crystal; space group; system; method; remark; result
AsRbSr; P4/nmm; -; HSE06; -; calculated Eg^dir 1.627 eV
ordered BaS0.5Te0.5; R-3m; on the lattice of Pb2STe; HSE06; -; calculated Eg^dir 1.935 eV
ordered Mg0.5Zn0.5S0.75Te0.25; Amm2; -2.4% uniaxial strain along [010]; PBE0+SOC; -; "calculated Eg^dir 2.607 eV; E_strained − E_unstrained 2.990 meV/atom; applied uniaxial stress (σ > 0 for tension) -1.705 GPa"
CsH2I; Pmmn; -; rVV10; -; calculated Eg^dir 4.124 eV
HfO6PbSc2; R3; -; HISS; -; calculated Eg^dir 4.791 eV
MgCd3HgS5; R3m; -; HSE06; -; calculated Eg^dir 1.660 eV
AlHNaP; P6_3mc; -; AM05; -; calculated Eg^dir 2.870 eV
Al6As2P3Sb; Pmm2; -; EV93; -; calculated Eg^dir 1.424 eV
Ca3NSb; Pm-3m; at 1.5 GPa; GLLB-SC; -; calculated Eg^dir 1.560 eV
CaCdZnTe2Se; C2; -; PBEsol+D3(BJ); -; calculated Eg^dir 1.076 eV
OS3Si2; C2; +3% biaxial strain in the (010) plane, other dimensions held; WC; -; calculated Eg^dir 3.259 eV
OSbSe; I4/mmm; -; HSE06; -; "calculated Eg^dir 0.627 eV; mh* (harmonic average over directions) 0.514 m_0"
N2SnSr; I-42d; -; HSE06; -; calculated Eg^dir 2.260 eV
Rb3CuI2; Immm; -; DD-RSH-CAM; -; calculated Eg^dir 3.795 eV
ordered LiAgSe0.5Te0.5; P-6m2; -; r²SCAN0; -; calculated Eg^dir 1.406 eV
LuSb2O4Cl; P4/mmm; +2.4% biaxial strain in the (100) plane; LC-ωPBE; -; calculated Eg^dir 7.099 eV
C2SiTi; R3m; -1% uniaxial strain along [0001]; rSCAN; -; calculated Eg^dir 1.676 eV
CdCl4Cu2; P-42m; on the lattice of Cu2ZnCl4; HSE06; -; calculated Eg^dir 2.612 eV
ordered In0.5Ga0.5P0.75Sb0.25; R3m; -; HSE06; doubtful; calculated Eg^dir 0.282 eV
BeSb2Si; I-42d; -; HSE06; -; calculated Eg^dir 1.382 eV
AlCl6Cs2Li; Fm-3m; at 1 GPa; HSE06; -; calculated Eg^dir 5.449 eV
Ba4N2FCl; R-3m; -; r2SCAN; -; calculated Eg^dir 1.232 eV
ordered Sn0.5Ge0.5Se2; C2; -1% uniaxial strain along [100]; r²SCANh; -; "calculated Eg^dir 2.448 eV; E_strained − E_unstrained 0.124 meV/atom; applied uniaxial stress (σ > 0 for tension) -0.138 GPa"
AgGeO4Sc; I-4; -; r2SCAN; -; calculated Eg^dir 2.675 eV